Simulation summary

Calculations on an N-vacancy–2H complex near the interface of a Si3N4 overlayer on the polar GaN faces (d = 6.0 Å into GaN, interface 2: N-polar GaN(000-1)/Si3N4) with HISS (remark: one site in one model; its depth differs with its charge; not checked against measurements) yield a final-minus-initial energy of the passivation reaction, exchanging atoms with molecular H2, at EF = Ev + Eg/2 of GaN of -0.01 eV. Calculations on a near-interface V_O plus H for SiO2 on Si(001) (interface model 3) (0.3 Å on the silicon side of interface no. 1) with r2SCAN (remark: one site in one model; not checked against measurements) yield an energy of passivation with H2 molecules as the source or sink of atoms (EF midway between the Si VBM and CBM, negative if exothermic) of 0.33 eV.